Calculations on CdMg5Se6 (space group P3m1, No. 156) with LDA yield a formation energy from the elements of -1.12 eV atom⁻¹.
With PBE+D3(BJ), we obtain for a freestanding sheet of Bi2Sb2SeTe5 (space group Pm, No. 6) (1 layer thick) a formation energy from the elements of -0.12 eV atom⁻¹.
Calculations on ordered Mg0.5Cd0.5Se (space group P3m1, No. 156) with PBE yield a volume of 28.3 Å3/atom.
Calculations on a neutral missing cobalt atom in CoNiSi4 (space group R-3m, No. 166) (24-atom simulation cell) with PBEsol yield a N(E) within ~0.4 eV of E_F of 0.252 states/eV per atom.
Calculations on a (010) film of MgZn3O4 (about 8 Å thick ({110} on the underlying tetragonal axes)) with PBE yield an E_vac − E_CBM of 5.81 eV.
With PBE, we obtain for a neutral missing tantalum atom in ordered Ta0.25Nb0.75P (space group Pm, No. 6) (32-atom simulation cell) an avg. 1NN radial relaxation around the defect (+ outward, − inward) of -0.182 Å and a largest host-atom relaxation distance of 0.579 Å.
With r2SCAN, we obtain for HfZrVN3 (space group P-3m1, No. 164) a N(E) within ~0.4 eV of E_F of 0.522 states/eV per atom.
Calculations on a neutral missing aluminum atom (site 6 of 6) in Ti2TaNbAl12 (space group Pmmm, No. 47) (32-atom cell, chemical potentials of the pure elements) with r2SCAN yield a defect formation enthalpy ΔH_f of 2.99 eV.
Calculations on the (100) surface of GaNO4 (space group I-4) (4.5 Å film) with SevenNet-0 (machine-learned potential) yield a surface formation energy of -0.73 J/m^2.
Calculations on GaP (space group R-3m, No. 166) with HSE06 yield a calculated largest gap near E_F of 1.464 eV and a calculated energy of the lowest unoccupied state relative to the highest occupied state of 1.464 eV. When GaP (cubic (Td)) is measured, the band gap is 2.35 eV (single crystal, indirect).
With LDA, we obtain for the (001) surface plane of rocksalt PbS (space group Fm-3m, No. 225) (14.6 Å slab) an E_vac − E_CBM of 3.86 eV. When PbS (Fm-3m) is measured, the electron affinity is 4.6 eV (300 K).
Calculations on the (11-20) surface plane of ordered Mg0.5Zn0.5O (space group R3m, No. 160) (4.9 Å slab) with PBE (remark: doubtful: it includes the strain energy of another functional's geometry) yield a surface formation energy of 1.15 J/m^2.
With LDA, we obtain for MnVSi2 (space group P21, No. 4) (remark: doubtful: it includes the strain energy of another functional's geometry) a formation energy from the elements of -0.49 eV atom⁻¹.
With WC, we obtain for the (010) surface plane of TiNbSi2 (space group Cmmm, No. 65) (9.0 Å slab) (remark: doubtful: it includes the strain energy of another functional's geometry) a surface formation energy of 1.51 J/m^2.
Calculations on sulfur replacing chlorine in vacancy-ordered double perovskite Cs2WCl6 (1 out of 24) with PBEsol yield a unit-cell edge length a of 10.15 Å, an average distance from the dopant atom to the nearest neighboring atom of 2.156 Å and a relative change in volume per atom of 0.352 %.
With PET-OMat-S (machine-learned potential), we obtain for the (11-20) surface of CuSi2P3 (space group P3m1) (3.8 Å film) a surface formation energy of 0.44 J/m^2.
With PBE+D3(BJ), we obtain for a freestanding sheet of Hf3ZrS4Se4 (space group Pm, No. 6) (1 layer thick) an ionisation energy of 5.76 eV.
With PET-OMat-S (machine-learned potential), we obtain for Eu substituting for La in La2O2Se (space group P-3m1) (1 in 12) a substitutional energy of 1.28 eV.
With BLYP, we obtain for the (11-20) surface plane of ordered In0.5Ga0.5Te (space group R-3m, No. 166) (8.5 Å slab) a N(E) within ~0.2 eV of E_F of 0.386 states/eV per atom.
With PET-MAD-S 1.6 (machine-learned potential), we obtain for P substituting for Se (site 1 of 3) in SnPtSSe3 (space group P3m1) (1 in 12) (remark: doubtful: it includes the strain energy of another functional's geometry) a substitutional energy of 0.89 eV.
With HSE06@PBE, we obtain for a freestanding sheet of WSeTe (space group P63mc, No. 186) (2-layer-thick film) a calculated energy band gap of 1.28 eV.
With rVV10, we obtain for Sn2PbGe5Te2Se6 (space group Cm, No. 8) a volume of 28.2 Å3/atom.
With r2SCAN+D3(BJ), we obtain for yttrium replacing hafnium (6-fold site) in Hf2S2SeTe (space group P3m1, No. 156) (1 out of 8) a N(E) within ~0.4 eV of E_F of 0.205 states/eV per atom.
With PET-OMAD-S (machine-learned potential), we obtain for the (001) surface plane of W2MoSi6 (space group C222, No. 21) (19.9 Å slab) a surface formation energy of 1.89 J/m^2.